Simulation summary

Task: estimate the LAK with a full core hole on r2SCAN geometries result for the O atom (of those within 4 Å) whose 1s level changes most at an O vacancy (charge +2) in amorphous multicomponent oxide with In, Ga and Zn cations in a mole ratio of 4:2:3 (remark: such values missed their lab check; a learned potential made the glass; some sites aren't minima in HSE06; some sites include a lasting rearrangement of the glass).
Answer: mean O K-edge absorption onset over 24 sites (cross-section threshold 0.25 Mb, 1 eV broadening, calibrated to the measured ZnO peak) 531.67 eV, O K-edge onset (σ = 0.25 Mb, 1 eV broadening, calibrated to expt. ZnO peak, min. of 24 sites) 530.42 eV, maximum O K-edge absorption onset over 24 sites (cross-section threshold 0.25 Mb, 1 eV broadening, calibrated to the measured ZnO peak) 533.14 eV, standard deviation (1σ) of the O K-edge absorption onset over 24 sites 0.74 eV, onset energy E$_{onset}$ of the O K absorption edge at 0.25 Mb (average of the 5 sites with a first coordination shell of 2 In, 1 Ga and 1 Zn, 1 eV broadening, calibrated against the measured ZnO peak) 531.74 eV and 3-site average of the K-shell photoabsorption threshold E$_{th}$ of O in 3-fold In coordination (0.25 Mb crossing, 1 eV smearing, calibrated to the experimental ZnO peak position) 531.16 eV

Q: What does PBEsol on HSE06 geometries give for Sb on Y's site in cubic Y2O3 [Ia-3] (charge +1, spin 1/2, on the Y site with 6 O at a mean 2.28 Å, about C3 symmetry) (remark: this charge is never the stable one)?
A: The combined contribution of all oxygen atoms to the net spin magnetisation is 0.67 electrons, the combined contribution of all antimony atoms to the net spin magnetisation is 0.25 electrons and the combined contribution of all yttrium atoms to the net spin magnetisation is 0.09 electrons.

Q: What does RPBE on rescaled PBEsol geometries give for tin as a solute on the (111) face of cobalt [Fm$\bar{3}$m] (Sn adatom attached to the close-packed B-type step (triangular microfacet) of unreconstructed vicinal (332), terrace width 11.3 Å, one Sn per 7.3 Å of step)?
A: The Sn site moment, m(Sn) is 0.1 μB.

Task: estimate the RPBE on rescaled r2SCAN geometries result for one oxygen atom introduced into the amorphous Ni$_{50}$Zr$_{50}$ structure (one cell, highest-energy saddle of the lowest-barrier percolating path, nearby atoms: Ni 1.92 Å, Zr 2.06 Å, Zr 2.10 Å, Zr 2.17 Å, ZPE omitted) (remark: not checked against measurements; a site's energy may be too low, if the glass itself settled; a most stable site has a host atom moved to another place, and a lower one may have been missed; for H in metallic glasses such barriers are mostly above the measured ones; a learned potential made the glass).
Answer: activation barrier for diffusion 1.68 eV